Simulation summary

Crystal; Symmetry; Method; Remark; Formation energy [eV per atom]
CuGa2LaZn; I-4m2, No. 119; MACE-MPA-0 (machine-learned potential); -; -0.50
Sb2Te5; Fdd2, No. 43; HSE06; doubtful: it includes the strain energy of another functional's geometry; 0.02
GaPt6Sb; Fm-3m, No. 225; SG4; -; -0.34
MnNiPdSe6; P312, No. 149; rVV10; not the ground state; -0.30
SeTeTi; C2/m, No. 12; r2SCAN+rVV10; -; -1.08
AsCa3Na3Sb2; P-62m, No. 189; HSE06; -; -0.91
Ga3InSe3Te; Cm, No. 8; r2SCAN+D3(BJ); -; -0.57
C3Hf4N; Pm-3m, No. 221; HSE06; -; -1.31
Ag4CuZn; C2/m, No. 12; PBEsol; -; 0.01
chalcopyrite AIS; -; SCAN; doubtful: it includes the strain energy of another functional's geometry; -0.55
Sc6Cr2InS3; C2/m; PBEsol; not the ground state; -0.81
Ir3Si2; P-3m1, No. 164; RPA@r2SCAN; -; -0.58